Computed values

Within r²SCAN, Li2Bi2Ta2O9 (Pbam) is found to have a V/N of 13.8 Å^3/atom.
orthorhombic ordered SrHfTe2.5Se0.5 (Pmc2_1, No. 26) was studied in r2SCAN+rVV10, where its magnetization M equals 0.00 μ_B/atom.
Mn2O3F (Amm2) was studied in r2SCAN+U, where its largest atomic magnetic moment equals 3.23 μB, its μ_0M equals 0.00 T and its energy of the lowest non-ferromagnetic order relative to the ferromagnetic state equals -30 meV per magnetic atom.
KLi3U4O12 (Im-3) was studied in r2SCAN+U, where its magnetization M equals 0.00 μ_B/atom.